When ordered Ge0.5Si0.5O2 (space group Cmmm, #65) ([010]–[100] shear strain: +3%) is calculated with PBE, the average nearest-neighbor distance is 1.824 Å, the smallest first-neighbour distance of silicon is 1.809 Å and the first-shell Si bond distance (max.) is 1.821 Å.
We ran PBE on a sheet of Fe2S2Se (remark: not the ground state) and found that its average nearest-neighbor distance is 2.155 Å, its vertical height h between the lowest and highest atoms is 6.079 Å, its lattice parameter a is 3.427 Å and its average of the 4 shortest interatomic distances from the Fe site is 2.160 Å.
We ran PBE on Ta2HfC2Si (space group P3m1, #156) ([0001]–[1-100] shear strain: +1.5%) and found that its average nearest-neighbor distance is 2.293 Å, its smallest first-neighbour distance of silicon is 2.689 Å and its first-shell Si bond distance (max.) is 2.872 Å.
We ran PBEsol on SnTiCa2O6 (space group P4/mmm, #123) (using the Pb2TiSnO6 cell parameters) and found that its average nearest-neighbor distance is 2.125 Å and its average of the 12 shortest interatomic distances from the Ca site is 2.828 Å.
We ran PBEsol on a 2D slab of ordered TiTe1.5S0.5 (under an in-plane biaxial strain of -3%) and found that its average nearest-neighbor distance is 2.555 Å, its vertical height h between the lowest and highest atoms is 3.880 Å, its smallest first-neighbour distance of sulfur is 2.351 Å and its first-shell S bond distance (max.) is 2.357 Å.
When VMoSSe3 (space group P3m1, #156) (+2% (0001) biaxial strain, out-of-plane dimension fixed) is calculated with PBE+D3(BJ), the average nearest-neighbor distance is 2.474 Å, the smallest first-neighbour distance of vanadium is 2.363 Å and the first-shell V bond distance (max.) is 2.514 Å.
We ran PBEsol on a 2D slab of Sn3HfSe8 (under an in-plane biaxial strain of +1%) and found that its average nearest-neighbor distance is 2.697 Å, its vertical height h between the lowest and highest atoms is 3.189 Å, its smallest first-neighbour distance of tin is 2.704 Å and its first-shell Sn bond distance (max.) is 2.767 Å.
When a 2D slab of ordered In0.5Ga0.5Se is calculated with r2SCAN, the average nearest-neighbor distance is 2.562 Å, the vertical height h between the lowest and highest atoms is 5.070 Å, the lattice parameter a is 3.895 Å and the average of the 3 shortest interatomic distances from the Se site is 2.562 Å.
When ordered BaZr0.5Ti0.5O3 (space group P4/mmm, #123) ([110] axis strained by +2%, remaining dimensions unchanged) is calculated with PBE, the average nearest-neighbor distance is 2.212 Å, the smallest first-neighbour distance of barium is 2.877 Å and the first-shell Ba bond distance (max.) is 3.003 Å.
We ran PBE on SnC3 (space group P-4m2, #115) ([001] axis strained by +1.6%, remaining dimensions unchanged) and found that its average nearest-neighbor distance is 1.818 Å, its smallest first-neighbour distance of tin is 2.136 Å and its first-shell Sn bond distance (max.) is 2.136 Å.
We ran PBEsol on MgCa2H4P2O10 (space group P-1, #2) (+2% (001) biaxial strain, out-of-plane dimension fixed) and found that its average nearest-neighbor distance is 1.493 Å, its smallest first-neighbour distance of calcium is 2.389 Å and its first-shell Ca bond distance (max.) is 2.761 Å.
We ran PBE on Fe2Zr2AsI (space group R3m, #160) ([1-100]–[0001] shear strain: +3.6%) and found that its average nearest-neighbor distance is 2.524 Å, its smallest first-neighbour distance of arsenic is 2.559 Å and its first-shell As bond distance (max.) is 2.941 Å.
When AuSb3 (space group P4/mmm, #123) (using the AuBi3 cell parameters) is calculated with PBEsol, the average nearest-neighbor distance is 2.830 Å and the average distance from the Sb site to its first coordination shell is 3.092 Å.
We ran PBE on rubidium-intercalated graphite (RbC8) (using the KC8 cell parameters) and found that its average nearest-neighbor distance is 1.615 Å and its average of the 12 shortest interatomic distances from the Rb site is 3.055 Å.
We ran PBEsol on Cd2SSe (space group R3m) (+1.5% biaxial strain in the (0001) plane, other dimensions held) and found that its average nearest-neighbor distance is 2.577 Å, its smallest first-neighbour distance of sulfur is 2.544 Å and its first-shell S bond distance (max.) is 2.582 Å.
We ran PBE on ordered Mg0.375Zn0.625O (space group Pm, #6) ([001]–[010] shear strain: +1.5%) and found that its average nearest-neighbor distance is 1.992 Å, its smallest first-neighbour distance of oxygen is 1.981 Å and its first-shell O bond distance (max.) is 2.022 Å.
When SbNi2AlO6 (space group R3, #146) (+2% (0001) biaxial strain, out-of-plane dimension fixed) is calculated with PBE, the average nearest-neighbor distance is 1.996 Å, the smallest first-neighbour distance of oxygen is 1.926 Å and the first-shell O bond distance (max.) is 2.133 Å.
We ran PBEsol on Be2MgZn2O5 (space group Cm) (+3% biaxial strain in the (001) plane, other dimensions held) and found that its average nearest-neighbor distance is 1.791 Å, its smallest first-neighbour distance of zinc is 1.977 Å and its first-shell Zn bond distance (max.) is 2.023 Å.
We ran PBEsol on 312 MAX phase Ti3C2Ge (+1.6% (0001) biaxial strain, out-of-plane dimension fixed) and found that its average nearest-neighbor distance is 2.222 Å, its smallest first-neighbour distance of germanium is 2.756 Å and its first-shell Ge bond distance (max.) is 3.116 Å.
When In5AlP5As (space group P3m1) (+2.4% uniaxial strain along [1-100], other dimensions held) is calculated with PBEsol, the average nearest-neighbor distance is 2.521 Å, the smallest first-neighbour distance of indium is 2.551 Å and the first-shell In bond distance (max.) is 2.635 Å.
We ran PBE+D3(BJ) on NbMoS2Se2 (space group P-6m2, #187) (using the MoReS2Se2 cell parameters) and found that its average nearest-neighbor distance is 2.479 Å and its average of the 6 shortest interatomic distances from the Nb site is 2.558 Å.
When ordered Zr0.25Hf0.75O2 (space group P2/m, #10) (using the ZrTi3O8 cell parameters) is calculated with PBE, the average nearest-neighbor distance is 2.032 Å and the average of the 6 shortest interatomic distances from the Hf site is 2.033 Å.
We ran rev-vdW-DF2 on Cu2SeBr2 (space group Pmmm, #47) (using the Cu2SBr2 cell parameters) and found that its average nearest-neighbor distance is 2.357 Å and its average of the 4 shortest interatomic distances from the Se site is 2.381 Å.
When CoS (space group P4/nmm) (on the lattice of FeS) is calculated with PBE+D3(BJ), the average nearest-neighbor distance is 2.168 Å and the average of the 4 shortest interatomic distances from the Co site is 2.168 Å.
We ran PBE+D3(BJ) on Bi2Se (space group P-3m1) (+3.6% uniaxial strain along [11-20], other dimensions held) and found that its average nearest-neighbor distance is 3.027 Å, its smallest first-neighbour distance of selenium is 2.941 Å and its first-shell Se bond distance (max.) is 3.319 Å.
When KBr (space group Fm-3m, #225) (using the KCl cell parameters) is calculated with PBE, the average nearest-neighbor distance is 3.190 Å and the average of the 6 shortest interatomic distances from the Br site is 3.190 Å.
When RuNbPb2O6 (space group P4/mmm, #123) (-2.25% (001) biaxial strain, out-of-plane dimension fixed) is calculated with PBE, the average nearest-neighbor distance is 2.120 Å, the smallest first-neighbour distance of ruthenium is 1.981 Å and the first-shell Ru bond distance (max.) is 2.032 Å.
We ran PBE on SrGaGeH (space group P3m1) (+2% biaxial strain in the (10-10) plane) (remark: doubtful) and found that its average nearest-neighbor distance is 2.165 Å, its smallest first-neighbour distance of hydrogen is 1.815 Å and its first-shell H bond distance (max.) is 1.815 Å.
We ran r2SCAN on V5B2Si (space group I4/mcm, #140) ([001] axis strained by +2%, remaining dimensions unchanged) and found that its average nearest-neighbor distance is 2.185 Å, its smallest first-neighbour distance of vanadium is 2.237 Å and its first-shell V bond distance (max.) is 2.730 Å.
We ran PBE on Li2TaNbO6 (space group Pmm2) (+1.2% shear strain between [010] and [001]) and found that its average nearest-neighbor distance is 1.938 Å, its smallest first-neighbour distance of niobium is 1.790 Å and its first-shell Nb bond distance (max.) is 2.002 Å.
When 10H-ZnS ([1-100] axis strained by -3%, remaining dimensions unchanged) is calculated with PBEsol, the average nearest-neighbor distance is 2.291 Å, the smallest first-neighbour distance of sulfur is 2.290 Å and the first-shell S bond distance (max.) is 2.304 Å.
We ran PBE on ordered W0.75Mo0.25B2 (space group P3m1, #156) ([0001] axis strained by +1.6%, remaining dimensions unchanged) and found that its average nearest-neighbor distance is 1.946 Å, its smallest first-neighbour distance of tungsten is 2.234 Å and its first-shell W bond distance (max.) is 2.402 Å.